- the gas-phase dissociative electron attachment e⁻ + RuO → Ru⁻ + O: B2GP-PLYP-D3(BJ)//ωB97X-D3(BJ) (remark: not checked against measurements; an atom's spin-orbit lowering may be too small) minimum energy thermochemically required for the reaction at 0 K 4.09 eV
- surface-bound NO on the Si-terminated (112) plane of tetragonal-phase MoSi2, 1.24 nm² cell: RPBE//rev-vdW-DF2 (remark: not checked against measurements; the surface itself rearranges; at best metastable in rev-vdW-DF2; a forced packing, past saturation) mean energy of adsorption per adsorbed species at 10.5 nm⁻² (more negative = stronger binding, zero = unbound) -1.27 eV
- antiparallel SnS2 homobilayer switching from AbC AcB to AbC BaC stacking by interlayer sliding, under a vertical pressure of 8 GPa, sites lettered from the bottom, anions in capitals: optB86b-vdW (remark: not checked against measurements; sensitive to the choice of valence shells) barrier height along the sliding path 91.52 meV per unit cell, interlayer slip barrier per unit interface area 7.849 meV/Å^2, interlayer shear strength 1834 MPa
- InGaZnO4 (amorphous, quench rate = 270 K/ps), Ga atom (neighbours O at 1.81, 1.85 and 1.92 Å; nearest metal Ga at 3.10 Å; 1.89 Å from the defect) with the most spin in its sphere at an O vacancy (charge +1; the missing O was bonded to 1 In, 1 Ga and 2 Zn; nearest metals Ga at 1.9 Å, In at 2.2 Å, Zn at 2.4 Å, Zn at 2.6 Å and Ga at 3.4 Å): r2SCAN meta-GGA (remark: not checked against measurements; a learned potential made the glass; this method's Ga and In couplings were 30 to 70% too small in two measured radicals; the isotropic part lacks core polarization; this form is never the stable one in HSE06) Ga-69 isotropic HFCC 2061 MHz, smallest-magnitude principal component of the ⁶⁹Ga HFC tensor 1994 MHz, ⁶⁹Ga hyperfine tensor eigenvalue of second-largest magnitude 1996 MHz, ⁶⁹Ga hyperfine principal value (largest in magnitude) 2193 MHz
- reaction RhCl(CO)2(g) + Si2H6(g) → Rh(SiH3)(CO)2(g) + SiH3Cl(g): PBE0-D3(BJ)//ωB97X-D3(BJ) (remark: not checked against measurements) reaction enthalpy ΔH_r (298 K) -53.0 kJ/mol
- reaction Mo((CH3)3CN)2(N(CH3)2)2(g) → Mo(s) + (CH3)3CNH2(g) + CH3C(CH2)CH3(g) + 2 CH3NCH2(g) + 1/2 H2(g) + 1/2 N2(g): ωB97M(2) with measured sublimation enthalpies (remark: the same calculation in ωB97M-V missed its lab check) ΔH_rxn(298 K) 1.43 eV
- amorphous phase of In-Ga-Zn-O with 1:1:2 cation stoichiometry, In atom (neighbours O at 2.10, 2.13, 2.14, 2.20 and 2.31 Å; nearest metal Ga at 3.01 Å; 2.21 Å from the defect) at an O vacancy (charge +2; the missing O was bonded to 1 In and 2 Ga; nearest metals In at 2.2 Å, Ga at 3.0 Å, Ga at 3.0 Å, Zn at 3.1 Å and Ga at 3.4 Å): HSE06 on r2SCAN geometries (remark: such values missed their lab check, which had only other elements; a learned potential made the glass) ¹¹⁵In quadrupolar coupling constant C_Q 255 MHz, asymmetry parameter of the nuclear quadrupole interaction 0.79
- GaN(0001) surface precovered with 3/4 ML OH and 1/4 ML H2O atop Ga, with 3.8 HF per nm² then adsorbed, removal of one surface atom as NH3(g), 1.05 nm² cell: r2SCAN+rVV10 (remark: not checked against measurements; a rebuilt layer, which a real surface needn't reach; an upper bound; the polar slab has an unscreened field; the starting surface has a lower form) E_removal (easiest site found, any ligands from the surface) 1.49 eV
- O2 adsorbed on Ru(0001) precovered with 9.8 O per nm², 1.02 nm² cell: r2SCAN+rVV10//rev-vdW-DF2 (remark: the same calculation in rev-vdW-DF2 missed its lab check on clean surfaces) E_ads (negative if bound) -1.37 eV
- lone potassium atom on a free-standing one-layer 1H-MoS2 membrane with one missing S atom in the top face, where it lands from above, in a periodic sheet of 80 atoms: r2SCAN+rVV10 top filled electronic level, measured from the vacuum level on the side where the atom sits -4.62 eV, lowest unoccupied eigenvalue aligned to the electrostatic vacuum potential on the atom's side -4.05 eV
- Au single atom on pristine 1H-phase WSe2 monolayer, free-standing: HSE06+rVV10 on r2SCAN+rVV10 geometries (remark: not checked against measurements) energy barrier for passing through the monolayer from the landing site 4.18 eV
- CO adsorbate on γ-phase TiAl(110) with Al termination: r2SCAN+rVV10//rev-vdW-DF2 (remark: the same calculation in rev-vdW-DF2 missed its lab check; the slab's lower magnetic state isn't used) E_ads (negative if bound) -1.69 eV, formation energy relative to CH4(g), H2O(g) and H2(g) 1.38 eV
- monoclinic (P21/c) Hf0.5Zr0.5O2 with Ba on 9.38% of the cation sites and compensating vacancies on 4.69% of the O sites, stress-free, one quasi-random Zr15Hf14Ba3O61 cell: HSE06 on r2SCAN+rVV10 geometries (remark: not checked against measurements; a more distorted form of the stress-free polar phase is lower) shift of the highest occupied level from its position in the polar Pca2_1 phase, using anion alignment -0.11 eV, conduction-band-minimum shift from the polar Pca21 phase's value, anion-aligned -0.03 eV
- the gas-phase dissociative electron attachment e⁻ + Hf(NH2) → Hf + NH2⁻: PBE0-D3(BJ)//ωB97X-D3(BJ) (remark: not checked against measurements; an atom's spin-orbit lowering may be too small) minimum energy thermochemically required for the reaction at 0 K 3.83 eV
- adsorbed AlI(CH3CH(CH2)CH3)2 on the aluminum-terminated (110) surface of Al3Ti: rev-vdW-DF2 (remark: some starts fell apart, so it may be short-lived) adsorbate Al–I bond length 3.00 Å
- W(110) (clean surface), reaction SiH(NMe2)3 → Si(NMe2)3* + H* (SiH(NMe2)3 = tris(dimethylamino)silane) at a full inhibitor layer of (dimethylamino)trimethylsilane (bound by SiMe3(NMe2) → SiC5H14N* + ½ H2; 2.0 per nm²), less one molecule per cell,, 1.48 nm² cell: rev-vdW-DF2//r2SCAN+rVV10 (remark: not checked against measurements) ΔE, separated reactants → adsorbed products -2.76 eV
- 2×1-reconstructed clean Si(001) surface at −3.0% biaxial in-plane strain, reaction Ge2H6(g) → GeH3* + GeH3* (dissociative adsorption; the two halves go to facing atoms of two dimer rows) at whichever two nearby dimer atoms give the lowest path (bare Si and bare Si), 2.22 nm² cell: r2SCAN+rVV10 (remark: a state with two lone dangling bonds may have a lower, spin-polarized form) interatomic distance of the shorter of the two new Ge-Si bonds after the reaction 2.37 Å, Ge–Si bond distance in the final state (FS) for the longer of the two new bonds 2.38 Å
- H-covered Ge(111), band of the symmetric As-H stretch of AsH2 bonded to Ge (one mode per cell) at the reacting site after the step AsH3(g) + H* → AsH2* + H2(g) (at a surface Ge atom), 1.2 nm² cell: DFT (PBEsol) (remark: the product may have lower forms) mean bond distance of the stretching bonds 1.534 Å
- H interstitial in an amorphous In-Zn mixed oxide (In:Zn = 1:2 by moles of metal): HSE06 hybrid DFT (remark: a learned potential made the glass; not checked against measurements; the RPA puts such levels lower in energy; some of its traps are shallow in r2SCAN, and may ionise in a larger cell) standard deviation over sites of the Fermi level at which charge states +1 and -1 have equal formation energy 0.22 eV, std. dev. of ε(+1/-1) across sites, each charge state taken after any hop to lower energy 0.21 eV, std. dev. among sites of the +1/-1 transition energy level (only hydride sites kept for q = -1) 0.19 eV
- amorphous phase of In-Ga-Zn-O with 1:3:2 cation stoichiometry, O atom (bonded to 1 In, 1 Ga and 1 Zn; 2.50 Å from the defect) at an O vacancy holding one H (charge -1; as H on metal; the missing O was bonded to 1 In, 1 Ga and 2 Zn; nearest metals Ga at 1.5 Å, Zn at 1.9 Å, Zn at 2.6 Å, In at 2.7 Å and Ga at 3.6 Å): LAK on r2SCAN geometries (remark: such values missed their lab check; a learned potential made the glass; it may ionize in a larger cell; metals trap two of the electrons, and in HSE06 such forms are almost never as stable as charge +1) ¹⁷O QCC (C_Q) 4.20 MHz
- OH-terminated m-HfO2(-111) (terminal OH: 2.3 nm⁻², bridging OH: 2.3 nm⁻²), surface Hf atom (bonded to 6 O, and to N of the adsorbate; 1.7 Å below the adsorbate-free surface's top heavy atom) beside the adsorbed product of the step O-Hf(NEtMe)3* + H2O → O-Hf(NEtMe)2(OH)* + HNEtMe (earlier: Hf(NEtMe)4 binds at O-H and loses NEtMe as HNEtMe), coverage 0.76 per nm²: PBEsol ΔSCF on r2SCAN+rVV10 geometries (remark: its lab check passed, but had no case like this; the product may have lower forms; less sure for a transition metal in a compound) Hf 4f7/2 binding energy shift relative to the substrate peak 0.05 eV
- amorphous SiO2 surface with Si-CH3 species at an areal density of 4.1 nm⁻², N atom (in a molecule with no bond to the surface; bonded to C and N) of intact adsorbed 1,2,4-triazole, coverage 0.69 per nm²: PBEsol ΔSCF on r2SCAN+rVV10 geometries (remark: not checked against measurements; one small patch, and a learned potential made the glass) core-level N 1s binding-energy shift (relative to N bonded to C and N in gaseous triazole) -1.79 eV
- [Zn(C2H8N2)(H2O)4]2+ cation in aqueous media, octahedral, singlet, ligand bound by 2 amine N; ligand, in any protonation state: ethylenediamine: ωB97M-V/SMD//B3LYP-D4 with no outer waters Zn partial atomic charge (IAO) 1.54 e, intrinsic atomic orbital charge on the ethylenediamine ligand 0.21 e, average intrinsic atomic orbital (IAO) charge per coordinated water molecule 0.06 e, IAO partial charge of the most positively charged hydrogen atom 0.433 e
- clean rutile TiO2(110) surface, surface O atom (bonded to 2 Ti, and to Mo of the adsorbate; level with the adsorbate-free surface's top heavy atom; one of 2 alike) beside the adsorbed product of the step MoO2Cl2 → MoO2Cl* + Cl*, coverage 0.87 per nm²: PBEsol ΔSCF on r2SCAN+rVV10 geometries (remark: its lab check passed, but had no case like this; the product may have lower forms) BE(O 1s) relative to E_vac of the surface prior to adsorption (single-line experimental calibration) 536.05 eV, O 1s binding energy shift relative to the substrate peak -0.06 eV